Computed values

compound & symmetry & system & functional & remark & result \\
\hline
SrMgNiH4 & P213 & electrons & HSE06 + spin-orbit coupling & - & thermopower S with 1e+18 carriers/cm³ at 900 K -797 uV/K; thermopower S with 1e+19 carriers/cm³ at 900 K -599 uV/K; thermopower S with 1e+20 carriers/cm³ at 900 K -401 uV/K; thermopower S with 1e+21 carriers/cm³ at 900 K -202 uV/K \\
Li₂NbO₃ & C2/m & - & DFT-r2SCAN & - & static k value 21.4 \\
VMnAs & P4/nmm & - & DFT-r2SCAN & - & √⟨u²⟩ per Cartesian component for V at 298 K 0.076 angstrom; √⟨u²⟩ per Cartesian component for Mn at 298 K 0.091 angstrom; √⟨u²⟩ per Cartesian component for As at 298 K 0.076 angstrom \\
Ca3LaP2N & Immm & - & r²SCAN + spin-orbit coupling & The undoped crystal's own electrons and holes change the coefficient by 10 μV/K or more up to 10¹⁸ per cm³ at 900 K, and the second set's often at heavier doping and lower temperature too. Those values hang on the gap, and on giving electrons and holes the same relaxation time. r2SCAN usually makes a gap too narrow. HSE06 gives these bands a gap of 1.41 eV & Seebeck coefficient along a at zero doping and T = 600 K -772 uV/K; Seebeck coefficient along a at zero doping and T = 900 K -576 uV/K; intrinsic b-axis thermopower at 600 K 655 uV/K; intrinsic b-axis thermopower at 900 K 503 uV/K; Seebeck coefficient Sc of the undoped material at 600 K -866 uV/K; Seebeck coefficient Sc of the undoped material at 900 K -626 uV/K \\